Crystal; System; Functional; Remark; Nuclear quadrupole coupling constant C_Q of ⁶⁷Zn [MHz]
a-InGaZnO4 obtained at a quenching rate of 270 K ps⁻¹; "Zn atom (bonded to 5 O; 2.33 Å from the defect) at interstitial H (charge +1; as a hydroxyl; nearest metals Zn at 2.3 Å, In at 2.6 Å, Ga at 2.6 Å, Zn at 2.7 Å and In at 3.0 Å)"; LAK on r2SCAN geometries; "such values missed their lab check; a learned potential made the glass"; 17.2